Calculated properties

Q: What does r²SCAN give for hexagonal Hf$_{2}$NbN$_{3}$ (P-6m2)?
A: The mass per unit volume is 11.94 g/cm^3, the atomization energy per atom is 7.10 eV atom⁻¹ and the Fermi-level density of states is 0.359 per eV per atom.

Task: estimate the PET-MAD result for the (11-21) surface of Dy3RuPt2Sn3 (P-62m).
Answer: adsorption energy of intact CH$_{4}$ from a machine-learned potential, with geometries optimized by the same potential -0.35 eV and MLIP energy of adjacent coadsorbed CH$_{4}$ fragments (MLIP-relaxed structures) -0.18 eV

Q: What does r²SCAN give for Ag2ZnI4 (I-4)?
A: The volume per atom is 35.9 Å³/atom.

Q: What does PBEsol give for Si: the Si(001) surface with 2 F and 1 Si added, structure 62eeec?
A: The energy difference ΔE with respect to the starting configuration is -2.69 eV.